Task: estimate the r²SCAN result for C replacing Se (CSe) in Ti5Se4 (I4/m) (1 in every 12 substituted).
Answer: lattice constant a 9.648 Å, lattice constant c 3.479 Å, mean distance from the doped site to its 6 nearest neighbours 2.211 Å and change in volume per atom -1.135 %

Q: What does r²SCAN give for Hg substituting for In (site 3 of 7) in In7P4As3 (Cm) (7.14% Hg)?
A: The lattice constant a is 18.53 Å, the lattice constant b is 4.232 Å, the lattice constant c is 10.34 Å, the mean distance from the doped site to its 4 nearest neighbours is 2.594 Å and the change in volume per atom is -0.203 %.

Task: estimate the r²SCAN result for In replacing Cd (InCd) in CdBaOSe (P6_3mc) (1 in every 8 substituted).
Answer: lattice constant a 4.344 Å, lattice constant c 12.58 Å, mean distance from the doped site to its nearest neighbour 2.062 Å and change in volume per atom 0.935 %

Q: What does r²SCAN give for Sn3VS8 (R-3m)?
A: The lattice constant a is 7.374 Å and the lattice constant c is 17.35 Å.

Task: estimate the r²SCAN result for Ba substituting for La (20-fold site) in LaCo4B (P6/mmm) (1 in 6).
Answer: lattice constant a 5.180 Å, lattice constant c 6.751 Å, mean distance from the doped site to its 20 nearest neighbours 3.211 Å and change in volume per atom 1.391 %

Q: What does r²SCAN give for H replacing O (HO) (next to 1 Cu) in CuCa2O3 (Immm) (3.7% H doping)?
A: The lattice constant a is 3.244 Å, the lattice constant b is 3.806 Å, the lattice constant c is 12.09 Å, the mean distance from the doped site to its nearest neighbour is 1.708 Å and the change in volume per atom is 0.410 %.

Q: What does PBEsol give for Au replacing Si (AuSi) in Cr3Si-type Mo3Si (1 in every 8 substituted)?
A: The lattice constant a is 4.879 Å, the mean distance from the doped site to its 12 nearest neighbours is 2.776 Å and the change in volume per atom is 1.102 %.

Q: What does r²SCAN give for YMnAlS4 (Imma) (remark: not the ground state)?
A: The lattice constant a is 7.485 Å, the lattice constant b is 7.562 Å and the lattice constant c is 10.57 Å.

Q: What does r²SCAN give for Si substituting for As in RaCd2As2 (P-3m1) (25% Si)?
A: The lattice constant a is 4.546 Å, the lattice constant c is 8.042 Å, the mean distance from the doped site to its 4 nearest neighbours is 2.726 Å and the change in volume per atom is -0.179 %.

Task: estimate the r2SCAN+D3(BJ) result for Mo2S2SeTe (Pm).
Answer: lattice constant a 5.675 Å, lattice constant b 3.295 Å, lattice constant c 6.907 Å, density 6.238 g/cm³, mean distance to the nearest neighbour 2.471 Å and mean distance from Mo to its 6 nearest neighbours 2.513 Å

Q: What does r²SCAN give for CdSn5Se6 (C2/m)?
A: The lattice constant a is 7.331 Å, the lattice constant b is 12.63 Å, the lattice constant c is 7.354 Å, the density is 6.105 g/cm³, the mean distance to the nearest neighbour is 2.900 Å and the β of the conventional cell is 109.5 °.

Q: What does r²SCAN give for Mn replacing Cr (MnCr) in CrHf2N3 (P-3m1) (1 in every 8 substituted)?
A: The lattice constant a is 3.159 Å, the lattice constant c is 14.93 Å, the mean distance from the doped site to its 6 nearest neighbours is 2.230 Å and the change in volume per atom is 0.803 %.